1. C10H10Br6IN2P (C2/m, #12): HSE06+D3(BJ) computed minimum direct band gap 1.603 eV
2. AlW7 (P4/mmm, #123): PET-OMat-S (machine-learned potential) stiffness matrix element C44 119.8 GPa, ν (Hill average) 0.330, longitudinal wave speed c_L in a polycrystal 4.825 km s⁻¹, v_t (polycrystal) 2.432 km s⁻¹, Debye temperature from elastic constants 322.1 K